Computed values

With DFT-PBEsol, we obtain for Al4 Pt1 Si1 (space group No. 123) a density of states within about 0.4 eV of the Fermi level of 0.301 states/eV per atom.

With LAK, we obtain for substitutional Ag on the Cu site in Co2 Cu1 Nb1 (space group No. 225) (1 in every 8 substituted) a density of states within about 0.4 eV of the Fermi level of 0.452 states/eV per atom.

Calculations on a neutral Ir vacancy in IrB3 (space group P-6m2) (72-atom cell) with DFT (r2SCAN) yield a mean outward shift of the defect site's first shell of neighbours of -0.043 Å and a largest shift of a host atom of 0.086 Å.

Calculations on the Mg1 Pd4 Sn2 Y1 (11-20) surface (space group No. 166) (film 9.2 angstroms in thickness) with hybrid DFT (HSE06) yield a work function of 3.85 eV.

With DFT (LDA), we obtain for the Ga1 Sc1 Y1 (100) surface (space group No. 129) (film 8.5 angstroms in thickness) a density of states within about 0.2 eV of the Fermi level of 1.421 states/eV per atom.

Calculations on substitutional Zn on the In site in As4 B1 Ga2 In1 (space group No. 160) (1 in every 4 substituted) with DFT-PBEsol yield a density of states within about 0.4 eV of the Fermi level of 0.109 states/eV per atom.

With MACE-MPA-0 (machine-learned potential), we obtain for substitutional Re on the Sn site in fluorite-type PtSn2 (1 in every 16 substituted) a substitution energy of 2.76 eV.

With mBEEF, we obtain for Cr3 V3 W2 (space group No. 166) (remark: doubtful: it includes the strain energy of another functional's geometry) an energy of mixing from V3W5 and V3Cr5 in the Im-3m structure of 37.18 meV/atom.